unsupported (100) nanosheet comprising 8 cationic layers of orthorhombic Pbcn-HfO2, indexed on a 4.9 × 5.7 × 5.2 Å cell, bare by one-shot HSE06 on r2SCAN+rVV10 orbitals and geometries (remark: not checked against measurements; the k-mesh can miss a band edge) -> Eea relative to the bulk conduction-band edge (mean of both sides) 2.29 eV
triply Si-backbonded Si dangling-bond defect with additional Cl close to where Al2O3 meets the (001) face of silicon, 0.9 Å into the Si from interface 1, the upper (001) face of Si against Al2O3 by HSE06 hybrid DFT (remark: one site in one model; the site was built around H, so may be tight; a lower structure may be missing; the passivant also bonds to other atoms; not checked against measurements) -> energy released on binding a free Cl atom, with the defect in charge state 0 both before and after 2.53 eV, binding energy Eb with respect to a free Cl atom (EF at the Si VBM, Eb > 0 if bound) 2.48 eV, energy gained on binding a free chlorine atom when the Fermi level lies at silicon mid-gap 2.53 eV, binding energy relative to an isolated Cl atom with the Fermi level at the Si conduction band minimum (positive = bound) 1.99 eV
gas-phase electron–SnH(CF3) collision process yielding the Sn(CF3)⁺ fragment ion, a neutral H atom and 2 free electrons by r2SCAN-D4//ωB97X-D3(BJ) (remark: not checked against measurements) -> Eth (thermochemical, 0 K) 10.33 eV
H interstitial in amorphous In-Zn-O (In:Zn = 5:1), charge -1, with H bonded to In at 1.87 Å, In at 1.99 Å, and 2.69 Å from the nearest O by r2SCAN meta-GGA (remark: a learned potential made the glass; this method's wavenumbers just missed their lab check) -> highest harmonic vibrational frequency of H 1359 cm^-1, H Bader charge -0.45 e
amorphous gallium-zinc oxide (1:5 Ga:Zn), Zn atom (neighbours O at 1.92, 1.96, 1.99 and 2.10 Å; nearest metal Zn at 2.79 Å; 4.49 Å from the defect) at an O vacancy (charge +1; the missing O was bonded to 1 Ga and 3 Zn; nearest metals Ga at 1.5 Å, Zn at 1.9 Å, Zn at 2.2 Å, Zn at 2.3 Å and Zn at 3.4 Å) by HSE06 on r2SCAN geometries (remark: a learned potential made the glass; this form is never the stable one in HSE06) -> atomic s spin population ρs in the PAW sphere 0.002 electrons, p-orbital spin population in the atom's PAW sphere 0.003 electrons, d contribution to the atomic spin moment inside the PAW sphere 0.002 electrons
the gas-phase ion-pair formation e⁻ + SbH(NHMe)2 → SbH(NHMe)⁻ + NHMe⁺ (rearranged) + e⁻ by r2SCAN-D4//ωB97X-D3(BJ) (remark: not checked against measurements) -> Eth (thermochemical, 0 K) 7.38 eV
amorphous In-Ga-Zn oxide (In:Ga:Zn = 2:1:3), O atom (bonded to 2 In and 2 Zn; 3.06 Å from the defect) at an O vacancy holding one H (charge -1; as H on metal; the missing O was bonded to 1 In, 2 Ga and 1 Zn; nearest metals Ga at 1.3 Å, In at 1.7 Å, Zn at 2.7 Å, Ga at 3.1 Å and Zn at 3.3 Å) by LAK on r2SCAN geometries (remark: such values missed their lab check; a learned potential made the glass; metals trap two of the electrons, and in HSE06 such forms are almost never as stable as charge +1; the sign means little, as η is near 1) -> ¹⁷O quadrupolar coupling constant C_Q -1.94 MHz
gaseous Zr(OMe)4(SMe2) by PBE0-D3(BJ) -> molecular dipole moment 2.05 D, HOMO level -6.79 eV, calculated frontier orbital energy gap 6.53 eV, ZPE correction to the electronic energy 635.9 kJ/mol, molar entropy under standard conditions of pressure, 298 K 653 J/(mol K), calculated harmonic wavenumber of the strongest IR absorption band 1212 cm^-1
Al(Me-amd) adsorbed on Ru(0001), Me-amd: N,N'-dimethylacetamidinate by rev-vdW-DF2 -> internal C-C bond length of the adsorbate 1.51 angstrom
an O vacancy near the interface of amorphous HfO2 on amorphous In2O3, 2.4 Å into the amorphous In2O3 from interface 1, total charge +2, reaction: H in the O vacancy + H on a nearby anion → the vacancy + H2 by HSE06 + transition-state theory with a kT/h prefactor (remark: one path at one site in one model; an end point may not be fully relaxed; may include a change elsewhere in the stack; the reactants have a lower arrangement; not checked against measurements) -> order of magnitude, log10(k/s⁻¹), of the forward rate with zero-point vibrational energy correction at 125 °C -3.3, order of magnitude, log10(k/s⁻¹), of the forward rate with zero-point vibrational energy correction at 400 °C 3.6
aqueous cleavage of the Si-O bond of Si(CH2SiH3)(OH)2-OSiH3 (a cluster model of a low-k film or a silane's monolayer) by OH⁻, 3 further explicit waters, etchant at 1 mol/L, associative path by PBE0-D3(BJ)/SMD//B3LYP-D4 (remark: this method missed its lab check) -> Gibbs free energy of activation ΔG‡ at 25 °C for the greatest climb from the reactants or any previously reached minimum 70.2 kJ/mol, decadic logarithm of the Eyring–Polanyi rate per bond in s⁻¹ at 25 °C with etchant at 1 mol dm⁻³ 0.5
amorphous indium-gallium oxide (3:1 In:Ga), hydroxyl's O at interstitial H (charge +1) by r2SCAN with a full core hole (remark: such values missed their lab check; a learned potential made the glass; some sites aren't minima in HSE06; some sites include a lasting rearrangement of the glass) -> O K-edge XAS centroid (528–548 eV, 1 eV broadening, calibrated to the measured ZnO peak, averaged over 16 sites) 539.34 eV, O K-edge absorption centroid (528–548 eV, 1 eV broadening, calibrated to the measured ZnO peak, minimum over 16 sites) 538.91 eV, centroid energy Ec of the O K-edge X-ray absorption spectrum (integration window 528–548 eV, 1 eV broadening, measured ZnO peak as energy calibrant, largest value for 16 sites) 540.26 eV, O K-edge centroid scatter (1σ, 16 sites) 0.36 eV, average centre of mass of the K-edge X-ray absorption spectra of the 4 oxygen atoms bound to 2 In and 1 Ga, taken between 528 and 548 eV with 1 eV broadening on an energy axis calibrated to the measured ZnO peak 539.58 eV, O K-edge NEXAFS centroid position (528 to 548 eV, broadened by 1 eV, energy axis calibrated on the experimental ZnO peak, mean of the 9 absorbing sites with a first coordination shell of 3 In) 539.22 eV